aqueous OH⁻ cleavage of the Si-As bond of the SiF₃-AsH₂ cluster, a model of arsenic-doped silicon, 3 further explicit waters, etchant at 1 mol/L, associative path
functional: DLPNO-CCSD(T)/CBS//B3LYP-D4 plus ωB97M-V/SMD solvation
remark: this method missed its lab check; no saddle was found, so a constrained structure stands in for it
ΔG at 25 °C from the separated reactants to the first transition state (Si–O bond formation with hydrogen transfer): 42.1 kJ mol⁻¹

hafnon (hafnium silicate), F_O-P_Si, in its lowest form at each charge
functional: DFT-r2SCAN
remark: not checked against measurements
trap level E_t − E_v (0/4-): 5.35 eV
pressure coefficient of the (0/-4) charge transition level with respect to the valence band edge: 23 meV/GPa
∂(E_CBM − ε(0/-4))/∂P: 2 meV/GPa

clean C54-TiSi₂(001), F atom (bonded to C, and to Ti of the surface) of intact adsorbed octafluorocyclobutane, coverage 0.64 per nm²
functional: PBEsol ΔSCF on r²SCAN+rVV10 geometries
remark: not checked against measurements; the thin slab distorts; the surface is metastable, as it has a lower form; at best metastable, as a reacted form is lower
F 1s binding energy shift relative to F bonded to C in gas-phase C₄F₈ (work function of the adsorbate-free surface added): -2.31 eV

a-InZnO (In:Zn = 2:1), O atom (bonded to 2 In and 1 Zn; to 3 In and 1 Zn without the defect; 1.60 Å from the defect) at an O vacancy (charge +2; the missing O was bonded to 3 In and 1 Zn; nearest metals In at 2.3 Å, In at 2.5 Å, In at 2.6 Å, In at 2.8 Å and Zn at 2.9 Å)
functional: DFT-r2SCAN
remark: not checked against measurements; a learned potential made the glass; includes a lasting rearrangement of the glass; without the cell's charged background, about 0.2 eV higher per unit of positive charge; with the core hole its sign may differ
initial-state contribution to the O 1s binding energy shift from the average over O atoms in the defect-free film: 0.09 eV
initial-state O 1s core-level shift (CLS) from the same atom's binding energy in the pristine structure: 0.11 eV

amorphous Ga-Zn oxide (Ga:Zn = 1:2), Zn atom (bonded to 4 O; 3.82 Å from the defect) at an O vacancy (charge 0; the missing O was bonded to 3 Ga and 1 Zn; nearest metals Ga at 1.6 Å, Ga at 1.7 Å, Ga at 2.1 Å, Zn at 2.4 Å and Ga at 3.1 Å)
functional: DFT-r2SCAN
remark: such values missed their lab check; a learned potential made the glass; the sign means little, as η is near 1
⁶⁷Zn NMR quadrupolar coupling parameter C_Q: -25.4 MHz
asymmetry parameter η of the electric field gradient tensor: 0.94

m-zirconia, Mg_Zr-N_O, charge +2, at a 3-fold site of O, C1 symmetry, local vibrational mode: the highest of 2, mainly a stretch of O-N
functional: DFT-r2SCAN
remark: its lab check passed, but had no case like this
harmonic frequency ω: 1179 cm-1
localised-mode wavenumber in the harmonic approximation for ¹⁵N rather than ¹⁴N on the defect's N site: 1159 cm-1
harmonic frequency ω with an O atom 1.31 Å away from the defect's N labeled as ¹⁸O instead of ¹⁶O: 1154 cm-1

additional B atom in a-TaN, in one cell, at the most stable site, with nearby atoms Ta 2.20, Ta 2.28, Ta 2.28, Ta 2.32, Ta 2.36, Ta 2.41 Å away
functional: DFT-r2SCAN
remark: a most stable site has a host atom moved to another place, and a lower one may have been missed; a learned potential made the glass
B vibrational frequency (frozen host, lowest of three modes): 524 cm-1
ν_2 of B (fixed host, ν_1 ≤ ν_2 ≤ ν_3): 615 cm-1
B vib. freq. (highest of 3, fixed host): 711 cm-1

breaking of the In-N bond in a cluster model of InN, In(OH)F(H₂O)-NHIn(OH)₂(H₂O), on reaction with OH⁻ in the aqueous phase, 3 further explicit waters, etchant at 1 mol/L, hydrolysis
functional: PBE0-D3(BJ)/SMD//B3LYP-D4
remark: this method missed its lab check; includes the metal's uptake of water; the metal may hold too few waters; forms with a further bridge, which can be much lower, were left out
Gibbs energy change ΔG for forming the prereaction complex from the separated reactants at 25 °C: -40.4 kJ mol⁻¹
ΔG(separated reactants → product complex) at 25 °C: -52.0 kJ mol⁻¹

near-interface carbon interstitial in Al₂O₃/4H-SiC(0001), 2.8 Å into the amorphous Al2O3 from interface 1, the Si face, (0001), of 4H-SiC against Al2O3, bonded to 1 Al + 2 O at charge +2, bonded to 2 Al + 1 H + 1 O at charge -2
functional: DFT-r2SCAN
remark: one site in one model; its rebonding leaves an atom further out short of a bond; the defect moves or rebonds away from this site; the same calculation in HSE06 missed its lab check
(0/-1) charge transition level above the VBM of 4H-SiC: 1.34 eV

h-boron nitride (P6₃/mmc), Al_B-Be_B, at the measured lattice, charge 0, spin 1/2, about C1 symmetry, nucleus: Al with 4 N at 1.75 to 2.03 Å, part of the defect, 1.79 Å from the atom with the most spin
functional: r²SCAN on HSE06 geometries
remark: the isotropic part lacks core polarization
a_iso(²⁷Al): -33.9 MHz
²⁷Al dipolar hyperfine coupling b (A_∥ = a_iso + 2b): 4.47 MHz

monoclinic hafnium oxide, F_O-Lu_Hf, charge +1, spin 1/2, on the O site with 3 Hf at a mean 2.08 Å, about C1 symmetry, nucleus: F with 2 Hf at 2.11 to 2.27 Å and 1 Lu at 2.22 Å, part of the defect, 2.8 Å from the atom with the most spin
functional: DFT-HSE06
remark: in a test radical the isotropic part was over 25% off the all-electron value
¹⁹F principal hyperfine coupling constant (smallest in magnitude): -4.22 MHz
¹⁹F principal hyperfine coupling constant (intermediate in magnitude): -4.56 MHz
principal fluorine-19 hyperfine coupling of greatest magnitude: 9.40 MHz
core spin-polarization component of the ¹⁹F isotropic HFCC: -1.65 MHz

amorphous In-Ga-Zn oxide (In:Ga:Zn = 2:3:1), O atom (bonded to 2 In and 1 Ga; 2.55 Å from the defect) at an O vacancy (charge +2; the missing O was bonded to 2 In, 1 Ga and 1 Zn; nearest metals In at 2.3 Å, Zn at 2.3 Å, In at 2.9 Å, Ga at 2.9 Å and Ga at 3.4 Å)
functional: DFT-r2SCAN
remark: such values missed their lab check; a learned potential made the glass
C_Q (e²qQ/h) of ¹⁷O: -3.03 MHz
asymmetry parameter η of the electric field gradient tensor: 0.62

diamond cubic Si (Fd-3m), Al on Si's site next to Te on Si's site, net spin 0 μB at charge +1 and 1 μB at charge 0
functional: DFT-HSE06
remark: depends on the cell's size
trap level E_t − E_v (1+/0): 1.07 eV
trap depth E_c − E_t (1+/0): 0.07 eV

reactant complex of the gas-phase ligand exchange Co(tmeda)Cl2 + SiH3N(CH3)2 → Co(N(CH3)2)(tmeda)Cl + SiH3Cl, quartet; tmeda: tetramethylethylenediamine
functional: r²SCAN-D4//ωB97X-D3(BJ)
remark: not checked against measurements
H(298 K) − ΣH(free reactants, 298 K): -24.8 kJ mol⁻¹

gaseous Mo(O)HCl, name: chlorohydridooxomolybdenum
functional: binary-encounter-Bethe (BEB) theory on G0W0 levels//ωB97X-D3(BJ)
remark: not checked against measurements
Maxwellian electron-impact ionization rate coefficient at T_e = 2 eV: 2.2e-16 m³/s
Maxwellian electron-impact ionization rate coefficient at T_e = 3 eV: 2e-15 m³/s
Maxwellian electron-impact ionization rate coefficient at T_e = 5 eV: 1.4e-14 m³/s
Maxwellian electron-impact ionization rate coefficient at T_e = 10 eV: 7.1e-14 m³/s

SiH₂I adsorbed on the CO-precovered Si-terminated Mo₃Si(110) surface (3.0 CO/nm²), 1.35 nm² cell
functional: rev-vdW-DF2
remark: an adsorbed state may be short-lived
net QTAIM charge on the adsorbate: -0.34 e
adsorption-induced work function change: 0.00 eV
wavenumber of the stiffest harmonic adsorbate mode: 2109 cm-1

Si substituted for Mo at the coincidence interface of tetragonal MoSi₂(110) and the Ru(0001) surface, one antisite atom per 1.24 nm², matched at 7:19 surface cells, rotated by 4.2°, Ru strained by 1.6% and 1.3%
functional: DFT-r2SCAN
remark: not checked against measurements; an idealized interface, with no sites tried inside the Ru; a lower structure may exist; a lower, rearranged form isn't counted; the conductor would break within itself first
ΔE_seg (free surface) for an antisite atom moving from a bulk MoSi₂ substitutional site onto the MoSi₂ fracture surface, negative if bound: -4.52 eV

an extra Mo atom in amorphous Ta3N5, charge 0, mean over cells' lowest sites
functional: DFT-r2SCAN
remark: a learned potential made the glass; charge or spin leaves the guest in some cells
net Bader charge of Mo: 1.56 e
net magnetic moment (spin): 0.0 Bohr magnetons

bare Ag(111), ordered monolayer of the thiol C11H24OS (R-SH → RS* + ½ H2, R = 11-hydroxyundecyl), 4.63 molecules per nm², 1 per cell
functional: BEEF-vdW on rev-vdW-DF2 geometries
remark: this kind of calculation missed its lab check; without the metal adatoms that real thiolates bind; such changes were mostly too negative
ΔΦ: 0.01 eV

a-InZnO (In:Zn = 1:1), O atom (bonded to 3 In and 2 Zn; to 2 In and 1 Zn without the defect; 3.65 Å from the defect) at interstitial H (charge -1; as a hydroxyl; nearest metals In at 2.6 Å, In at 2.7 Å, In at 3.2 Å, In at 3.2 Å and In at 3.4 Å)
functional: DFT-r2SCAN
remark: not checked against measurements; a learned potential made the glass; it may ionize in a larger cell; metals trap two of the electrons, and in HSE06 such forms are almost never as stable as charge +1; without the cell's charged background, about 0.2 eV higher per unit of positive charge; with the core hole its sign may differ
initial-state contribution to the O 1s binding energy shift from the average over O atoms in the defect-free film: -0.01 eV
initial-state O 1s core-level shift (CLS) from the same atom's binding energy in the pristine structure: 0.34 eV

Ru(acac)3* → Ru(acac)2* + acac* on O-precovered Ru(101̄5) (5.9 O/nm²), 1.69 nm² cell, acac: acetylacetonate
functional: harmonic transition-state theory on rev-vdW-DF2
remark: this method missed its lab check on clean surfaces' barriers; the layer rearranges into a higher form than its reference, and a lower one may exist; the search may have missed a lower arrangement of the layer; may be too fast, as any rise to the separated fragments isn't counted
log10(k_f/s⁻¹) at 200 °C: 6.3
log10(k_f/s⁻¹) at 300 °C: 7.5
log10(k_f/s⁻¹) at 400 °C: 8.4
log₁₀ of the reaction probability per gas-surface collision at 300 °C, without blocking by the layer: 0.0

initially bare GaAs(110), after adsorbing 17.7 H per nm², removal of one surface atom as GaH2(g), 1.35 nm² cell
functional: r²SCAN+rVV10
remark: not checked against measurements; a rebuilt layer, which a real surface needn't reach; an upper bound
removal energy of the most easily removed site found, with surface species providing any ligands: 4.00 eV

uncoated rutile-phase GeO₂(110), ordered monolayer of the amine C12H27N (R-NH2 → RNH2*, R = dodecyl), 4.2 molecules per nm², 3 per cell
functional: r²SCAN+rVV10 on rev-vdW-DF2 geometries
remark: not checked against measurements; sensitive to the slab's thickness; not every molecule is bonded to the surface
ΔE_rxn per molecule (vs uncoated surface + gas, negative if favourable): -2.44 eV

AlN(10-10), with one NH2 on each top Al and one H on each top N, Cl atom (in Cl3Si; bonded to Si; Cl-Si 2.09 Å; one of 2 alike) of the adsorbed product of the step N-H* + SiCl4 → N-SiCl3* + HCl, coverage 1.08 per nm²
functional: r²SCAN ΔSCF on r²SCAN+rVV10 geometries
remark: not checked against measurements; the product may have lower forms
Cl 2p3/2 binding energy minus that of Cl bonded to Si in gaseous SiCl₄: -3.60 eV
initial-state component of the Cl 2p3/2 binding energy shift with respect to Cl bound to Si in gaseous SiCl₄: -2.49 eV
Cl 2p3/2 core-level shift minus its initial-state part, relative to Cl bonded to Si in gas-phase SiCl₄: -1.11 eV